First-principles data

| Crystal | Symmetry | Functional | Result |
|---|---|---|---|
| C$_{12}$H$_{9}$CdN$_{3}$O$_{4}$ | #2 | HSE | calculated smallest direct band-gap energy E$_{g}$,dir 4.23 eV; calculated fundamental gap including spin–orbit effects 4.23 eV |
| Ti$_{11}$Co$_{4}$Ga$_{9}$ | #65 | r²SCAN | D(E$_{F}$) 0.45 per eV per atom |
| FeNi$_{6}$Pd | #123 | r²SCAN | d ln M/d ln V 0.60; bulk modulus B 208 GPa |
| V$_{2}$CrRh | #123 | r²SCAN | B$_{0}$ 157 GPa |